Calculated properties

Sn3HfS5Se3 [#6], Se(S)^{0} (site 5 of 5), 36-atom cell by r²SCAN+D3(BJ) -> average outward movement of the atoms coordinating the defect site 0.018 Å, largest displacement of a host atom 0.027 Å
Na5H4F [#12] by PBEsol -> computed energy band gap 3.71 eV
MoCu2Se4 [#121], two-dimensional crystal, 1 layer by optPBE-vdW -> effective mass of electrons 1.12 m_0
(001) Cu6Au5Mn surface [#71], 17.8 Å film by r²SCAN -> average nearest-neighbour interatomic distance 2.652 Å, separation of the film's two opposite outermost atomic planes 16.04 Å, min. internuclear distance 2.606 Å
Co6MoTi [#123] by PBEsol -> lattice parameter a 3.534 Å, c 7.065 Å
CaYCuTe3 [P21/m] by r²SCAN+rVV10+SOC -> effective mass of electrons 0.37 m_0
(010) NiRu4 surface [#71], 3.7 Å film by PET-OMat-S (machine-learned potential) -> surface energy σ 2.75 J/m^2
AlCuPt2 [#123] by optB88-vdW -> electronic DOS in a window of about ±0.4 eV centered on the Fermi energy 0.207 states/eV per atom
(110) Nb3Ti4 surface [#139], 4.6 Å film by PBEsol -> computed energy band gap 0.00 eV
Al3Cu2 [#69] by HISS -> electronic DOS in a window of about ±0.4 eV centered on the Fermi energy 0.271 states/eV per atom
PtCoFe9Mn [#99], V(Fe)^{0} (site 3 of 6), 24-atom cell by r²SCAN -> average outward movement of the atoms coordinating the defect site -0.050 Å, largest displacement of a host atom 0.285 Å
LaBa8 [#139] by HSE06 (remark: doubtful: it includes the strain energy of another functional's geometry) -> ΔEf 0.10 eV per atom
SnVSe4 [#12], two-dimensional crystal, 1 layer by r²SCAN+D3(BJ) -> ΔEf -0.51 eV per atom
Zn4Ni5Cr [#123] by PBEsol -> bulk modulus K 187 GPa
AuAg2SiSe4 [I-42m], (100) surface, 8.7 Å film by r²SCAN -> computed energy band gap 0.00 eV
NiMgP [#194], B(P), 1 in 8 by r²SCAN -> electronic DOS in a window of about ±0.4 eV centered on the Fermi energy 0.430 states/eV per atom
Zn3Sr2O5 [#71], V(Zn)^{0} (4-fold site), 50-atom cell, from the pure elements by PBEsol -> formation energy E_f 2.88 eV
YFBr2 [#71], two-dimensional crystal, 1 layer by HSE06+BSE -> EB of the lowest-lying direct exciton 2.153 eV, energy of the lowest optically active exciton 3.359 eV
SnPd6La2Ge [#12] by PBEsol -> electronic DOS in a window of about ±0.4 eV centered on the Fermi energy 0.514 states/eV per atom, Hill shear modulus 24.39 GPa, isotropic Young's modulus in the Voigt–Reuss–Hill (VRH) scheme 65.82 GPa, maximum zone-centre vibrational frequency of the computational cell 282.7 1/cm, LaPd3Ge–LaPd3Sn mixing energy (Imma endmembers as reference) 6.598 meV atom⁻¹, Poisson's ratio (Voigt–Reuss–Hill average) 0.349
Hg2Cd3Te5 [#8], S(Te) (next to 4 Cd), 1 in 15 by GW (G₀W₀@r²SCAN) -> computed largest eigenvalue gap in the neighborhood of the Fermi level 0.545 eV, computed occupied-unoccupied gap 0.545 eV
(100) InZnNO surface [#29], 14.7 Å film by HISS -> IP 6.33 eV
CuSO4 (copper sulfate), N(O) (1-fold site) in a sheet, 1 in 16 by r²SCAN+D3(BJ)-ATM (remark: not the ground state) -> net spin magnetization integrated over the cell 3 μB, largest atomic spin magnetic moment 0.633 μB
(100) ZnPdIrCa2 surface [#44], 6.2 Å film by optB88-vdW -> work function φ 2.97 eV
Sn2Te3 [#166], two-dimensional crystal, 3 layers by r²SCAN+rVV10 -> average nearest-neighbour interatomic distance 2.983 Å, thickness t measured between outermost atomic centres 28.13 Å, average spacing between adjacent layers 10.41 Å
Co4Ir5 [#139] by r²SCAN (remark: not the ground state) -> lattice parameter a 7.848 Å, c 3.780 Å, crystal density 17.07 g/cc, average nearest-neighbour interatomic distance 2.550 Å, min. internuclear distance 2.471 Å
SrTa2O6 (strontium metatantalate), (010)-oriented film, about 8 Å thick (on the ordered crystal's own axes) by optPBE-vdW -> computed smallest direct gap 3.678 eV
(100) AlCu2TeSe2 surface [#36], 5.9 Å film by vdW-DF2 -> electronic DOS in a window of about ±0.2 eV centered on the Fermi energy 0.850 states/eV per atom
BaMg6Au4 [P-6m2] by LDA (remark: doubtful: it includes the strain energy of another functional's geometry) -> ΔEf -0.57 eV per atom
TiHf5Si4 [#83] by r²SCAN -> ΔEf -0.84 eV per atom
CaSnO3 [Pnma], Ta substituting for Sn, 1 in 8 by r²SCAN+rVV10 (remark: doubtful: it includes the strain energy of another functional's geometry) -> substitutional energy -2.98 eV
Sn3PdLa4 [#25] by PBEsol -> electronic DOS in a window of about ±0.4 eV centered on the Fermi energy 0.924 states/eV per atom
Sr2GeTe4 [Ama2] by PBEsol -> computed largest eigenvalue gap in the neighborhood of the Fermi level 0.407 eV, computed occupied-unoccupied gap 0.407 eV